With vdW-DF2, we obtain for a bismuth-for-strontium substitution in BaS4SrTi [P2_1/m] (1 in 4) a M_tot per cell of 1 Bohr magnetons and a maximum spin magnetic moment on a single atom of 0.598 Bohr magnetons.

Calculations on a neutral indium vacancy in CoIn2O4 [Fd-3m] (28-atom cell) with optB88-vdW yield a M_tot per cell of 15 Bohr magnetons and a maximum spin magnetic moment on a single atom of 2.832 Bohr magnetons.

With r2SCAN, we obtain for a sulfur-for-chlorine substitution in CClLa2N3 [Cmmm] (1 in 4) (remark: doubtful) a M_tot per cell of 0.333 Bohr magnetons and a maximum spin magnetic moment on a single atom of 0.078 Bohr magnetons.

Calculations on a neutral P vacancy in a sheet of CaPS3 (40-atom cell) with LDA yield a M_tot per cell of 1 Bohr magnetons and a maximum spin magnetic moment on a single atom of 0.267 Bohr magnetons.

With rVV10, we obtain for As substituting for S in InGaSSe [C2/m] (1 in 6) (remark: doubtful) a M_tot per cell of 0.333 Bohr magnetons and a maximum spin magnetic moment on a single atom of 0.087 Bohr magnetons.

Calculations on a titanium-for-lutetium substitution in LuO2 [C2/m] (1 in 8) with r2SCAN yield a M_tot per cell of 1 Bohr magnetons and a maximum spin magnetic moment on a single atom of 0.249 Bohr magnetons.

Calculations on a bromine-for-selenium substitution (site 1 of 2) in Ag2MgSSe3Si [Cm] (1 in 12) with PBEsol yield a M_tot per cell of 0.926 Bohr magnetons and a maximum spin magnetic moment on a single atom of 0.213 Bohr magnetons.

With r2SCAN, we obtain for Ge substituting for O in 2H-BaNiO3 [P63/mmc] (1 in 18) a M_tot per cell of 2 Bohr magnetons and a maximum spin magnetic moment on a single atom of 0.791 Bohr magnetons.